Simulation summary

formula & case & functional & remark & result \\
\hline
W(110) (clean surface) & WOCl4 adsorbed on a full inhibitor layer of (dimethylamino)trimethylsilane (bound by SiMe3(NMe2) → SiC5H14N* + ½ H2; 2.0 per nm²), less one molecule per cell,, 1.48 nm² cell, gas at 10 Pa & transition-state theory on rev-vdW-DF2//r2SCAN+rVV10 & not checked against measurements; with estimated vibrations & log10 of the equilibrium site occupancy (fraction of sites) by the intact molecule at 400 °C, neglecting reactions 0.0 \\
hydroxylated wurtzite ZnO(0001), with 5.6 bridging OH per nm² & reaction O-H* + HfCl4 → O-HfCl3* + HCl at a full inhibitor layer of (dimethylamino)trimethylsilane (bound by SiMe3(NMe2) + H* → SiC3H9* + C2H7N; 2.8 per nm²), less one molecule per cell,, 1.44 nm² cell, gas at 10 Pa & transition-state theory on r2SCAN+rVV10 & not checked against measurements; from a constrained structure, not a true saddle; the polar slab has an unscreened field; the products lie above the transition state; with estimated vibrations & lg(r_net / s⁻¹) per site, competing pathways excluded, T = 150 °C -0.8; lg(r_net / s⁻¹) per site, competing pathways excluded, T = 250 °C 2.4; lg(r_net / s⁻¹) per site, competing pathways excluded, T = 350 °C 3.9 \\
β-Mo2N-type W2N(001), tetragonal, bare & reaction Ru(tmm)(CO)3 → C7H5O3Ru* + H* (by C-H scission, on the surface's metal atoms; Ru(tmm)(CO)3 = tricarbonyl(trimethylenemethane)ruthenium), 1.46 nm² cell & r2SCAN+rVV10 & not checked against measurements; its electronic state is in doubt; the slab has a lower form & reaction energy from the separated reactants to the adsorbed products, with the surface annealed -5.61 eV \\
amorphous Si3N4 with 4.3 NH2 and 4.3 NH per nm², carrying the product of N-H* + WF6 → N-WF5* + HF & reaction WF5* + H2 → WHF4* + HF, 1.16 nm² cell, gas at 10 Pa & transition-state theory on optB88-vdW//r2SCAN+rVV10 & not checked against measurements; its edge-sharing tetrahedra may be unusually reactive; one patch of a glass that a learned potential made; the precursor's own reaction is doubtful; the slab has a lower form & lg(r_net / s⁻¹) per site, competing pathways excluded, T = 150 °C -13.9; lg(r_net / s⁻¹) per site, competing pathways excluded, T = 250 °C -10.2; lg(r_net / s⁻¹) per site, competing pathways excluded, T = 350 °C -7.7; lg(r_net / s⁻¹) per site, competing pathways excluded, T = 450 °C -6.0 \\
Cu(111) (clean surface) & TiI4 adsorbed on a full inhibitor layer of aniline (bound by aniline → C6H6N* + ½ H2; 5.4 per nm²), less one molecule per cell,, 1.48 nm² cell, gas at 10 Pa & transition-state theory on rev-vdW-DF2//r2SCAN+rVV10 & not checked against measurements; with estimated vibrations & log10 of the equilibrium site occupancy (fraction of sites) by the intact molecule at 400 °C, neglecting reactions -11.2 \\
amorphous Al2O3 with 7.2×10¹⁴ OH/cm² & reaction GaCl3 → GaCl2* + Cl* at a full inhibitor layer of aniline (bound by aniline + OH* → C6H6N* + H2O; 4.5 per nm²), less one molecule per cell,, 1.11 nm² cell & ωB97M-V//r2SCAN+rVV10 & not checked against measurements; one patch of a glass that a learned potential made; the slab has a lower form; the top may be a constrained point on the way into the layer & ETS relative to the separated reactants -0.97 eV; transition-state energy difference between the inhibited and uninhibited surfaces (inhibited − uninhibited, each at its best site) 0.92 eV \\
0.50 ML O/Mo(110) in the (2×1) phase (3-fold hollow sites) & reaction Hf(NEtMe)4 → C12H31HfN4* + H* (by C-H scission, on the surface's metal atoms; Hf(NEtMe)4 = tetrakis(ethylmethylamido)hafnium), 1.12 nm² cell & r2SCAN+rVV10 & crowded by its periodic images; other bonds change too & net Bader charge of the reacting C atom at the TS 0.48 e; net Bader charge of the reacting H atom at the TS -0.21 e \\
(3 OH + 1 H2O) per 4 top Ga atoms on GaN(0001) & reaction O-H* + HfCl4 → O-HfCl3* + HCl, 1.05 nm² cell, gas at 10 Pa & transition-state theory on rev-vdW-DF2//r2SCAN+rVV10 & this method missed its lab check on sticking probabilities; a lower path may exist; other bonds change too; the polar slab has an unscreened field; the slab has a lower form & log10 of the reverse rate constant in s⁻¹ at 250 °C 6.9; base-10 logarithm of the reactive sticking coefficient, 250 °C 0.0 \\
wurtzite CoO(0001) with 5.7 bridging OH per nm² (a model of cobalt's native oxide) & reaction Ru(tmm)(CO)3 → Ru(tmm)(CO)2* + CO (Ru(tmm)(CO)3 = tricarbonyl(trimethylenemethane)ruthenium) at a full inhibitor layer of ethanol (bound by EtOH + OH* → C2H5O* + H2O; 5.7 per nm²), less one molecule per cell,, 1.40 nm² cell & HSE06-D3(BJ)//r2SCAN+rVV10 & not checked against measurements; from a constrained structure, not a true saddle & ETS relative to the separated reactants 2.29 eV; energy barrier with respect to the adsorbed state 2.70 eV; transition-state energy difference between the inhibited and uninhibited surfaces (inhibited − uninhibited, each at its best site) 1.11 eV \\
amorphous HfO2 with 6.7 F per nm² & reaction HfCl4 → HfCl3* + Cl* at a full inhibitor layer of aniline (bound by aniline → aniline*; 3.3 per nm²), less one molecule per cell,, 1.19 nm² cell & r2SCAN+rVV10 & not checked against measurements; a lower path may exist; one patch of a glass that a learned potential made; the slab has a lower form; the top may be a constrained point on the way into the layer; the top of the way in, as none of the reaction's own was located & ETS relative to the separated reactants -0.72 eV; transition-state energy difference between the inhibited and uninhibited surfaces (inhibited − uninhibited, each at its best site) 0.71 eV \\
Ru(0001) (clean surface) & reaction Ir(MeCp)(chd) → Ir(chd)* + MeCp* (Ir(MeCp)(chd) = (1,3-cyclohexadiene)(methylcyclopentadienyl)iridium), 1.01 nm² cell & optB88-vdW//r2SCAN+rVV10 & not checked against measurements & reaction energy from the separated reactants to the adsorbed products, with the surface annealed -3.69 eV \\
bare TiN(100) & reaction TiI4 → TiI3* + I* at a full inhibitor layer of aniline (bound by aniline → C6H6N* + ½ H2; 4.5 per nm²), less one molecule per cell,, 1.78 nm² cell, gas at 10 Pa & transition-state theory on r2SCAN+rVV10 & not checked against measurements; from a constrained structure, not a true saddle; the product can fall back, so it assumes a further step that takes 1 s; the top may be a constrained point on the way into the layer; with estimated vibrations & lg(r_net / s⁻¹) per site, competing pathways excluded, T = 250 °C -3.3; lg(r_net / s⁻¹) per site, competing pathways excluded, T = 400 °C -5.6; lg(r_net / s⁻¹) per site, competing pathways excluded, T = 550 °C -7.0 \\
bare C54-phase TiSi2(001) & tricarbonyl(trimethylenemethane)ruthenium adsorbed on a full inhibitor layer of bis(dimethylamino)dimethylsilane (bound by SiMe2(NMe2)2 → SiC4H12N* + C2H6N*; 1.3 per nm²), 1.57 nm² cell, gas at 10 Pa & transition-state theory on rev-vdW-DF2//r2SCAN+rVV10 & not checked against measurements; the adsorbed molecule has taken so much charge that it has all but reacted; the slab has a lower form; with estimated vibrations & log10 of the equilibrium site occupancy (fraction of sites) by the intact molecule at 250 °C, neglecting reactions -2.0 \\
Si(110), with one H on each top Si atom & MoOCl4 adsorbed, 1.25 nm² cell & r2SCAN+rVV10 & an electron probably moves on adsorption & change in the cell's dipole moment on adsorption (positive if its positive end points outward) -0.71 e Å; zero-point energy (ZPE) contribution to the adsorption energy 0.01 eV; harmonic entropy change of adsorption, ΔS_ads(250 °C, 1 bar) -162 J/(mol K) \\
clean TiC(100) & tetrakis(ethylmethylamido)hafnium adsorbed, 1.21 nm² cell, gas at 10 Pa & transition-state theory on rev-vdW-DF2//r2SCAN+rVV10 & not checked against measurements; crowded by its periodic images & log10 of the equilibrium site occupancy (fraction of sites) by the intact molecule at 250 °C, neglecting reactions -1.3 \\
amorphous SiO2 with 4.1×10¹⁴ OH/cm² & bis(ethylcyclopentadienyl)ruthenium adsorbed on a full inhibitor layer of phenylphosphonic acid (bound by PhPO3H2 + OH* → PC6H6O3* + H2O; 3.4 per nm²), less one molecule per cell,, 1.45 nm² cell & r2SCAN+rVV10 & one patch of a glass that a learned potential made; the slab has a lower form & d_min(C_molecule–H_inhibitor) 2.53 Å; height of the precursor's Ru relative to the undisturbed layer's topmost non-H atom -0.2 Å; Q_Bader(adsorbate) 0.02 e \\
bare Si0.5Ge0.5(100), with buckled dimers (p(2×2)) versus amorphous SiO2 with 4.1 OH per nm² & initial uptake of SiCl4 with no inhibitor, precursor at 10 Pa & transition-state theory on optB88-vdW//r2SCAN+rVV10 (no better than guessing on published processes) & r2SCAN+rVV10 missed its lab check on sticking probabilities; first steps on ideal surfaces, not a film's selectivity; one patch of a glass that a learned potential made; the limits are for a further step that takes 1 s or no time; the reference surface relaxed to a lower form; the slab has a lower form; this approach missed its lab check on selectivity; uptake on bare SiGe is rough & upper bound on log10 of the uptake rate ratio of bare SiGe to SiO2 at 600 °C 4.3 \\
bare Cu(111) versus methylated amorphous SiO2 (a model of SiOCH), with 2.8 Si-CH3 and 1.4 OH per nm² & initial uptake of dicarbonyl(cyclopentadienyl)(ethyl)ruthenium with no inhibitor, precursor at 10 Pa & transition-state theory on rev-vdW-DF2//r2SCAN+rVV10 (no better than guessing on published processes) & this method missed its lab check on sticking probabilities; first steps on ideal surfaces, not a film's selectivity; one patch of a glass that a learned potential made; the limits are for a further step that takes 1 s or no time; the slab may have a lower form; this approach missed its lab check on selectivity; uptake on Cu(111) may be too low & log10 uptake-rate ratio, Cu(111) over SiOCH, at 150 °C (lower bound) 5.5; log10 uptake-rate ratio, Cu(111) over SiOCH, at 250 °C (lower bound) 3.8; log10 uptake-rate ratio, Cu(111) over SiOCH, at 350 °C (lower bound) 1.8 \\
clean c-TaN(100), distorted & (2,4-dimethylpentadienyl)(ethylcyclopentadienyl)ruthenium adsorbed, 1.54 nm² cell & transition-state theory on r2SCAN+rVV10 & not checked against measurements; crowded by its periodic images; its electronic state is in doubt; the adsorbed molecule has a nearly broken bond; the ideal slab's distortion is peculiar to this cell & activation energy of non-dissociative desorption at 250 °C (Arrhenius) 3.46 eV; log10 of the frequency factor for molecular desorption in s⁻¹ at 250 °C 20.2; log10[k_des,mol (s⁻¹)] at 150 °C -21.0; log10[k_des,mol (s⁻¹)] at 250 °C -13.1; log10[k_des,mol (s⁻¹)] at 350 °C -7.8; log10[k_des,mol (s⁻¹)] at 450 °C -4.0 \\
amorphous WO3 with 4.1 OH per nm² (a model of tungsten's native oxide), carrying the product of O-H* + MoOCl4 → O-MoOCl3* + HCl & reaction MoOCl3* + H2 → MoHCl3(OH)*, 1.46 nm² cell & rev-vdW-DF2//r2SCAN+rVV10 & not checked against measurements; one patch of a glass that a learned potential made; the precursor's own reaction is doubtful & ETS relative to the separated reactants 1.99 eV; reaction energy from the separated reactants to the adsorbed products 0.68 eV \\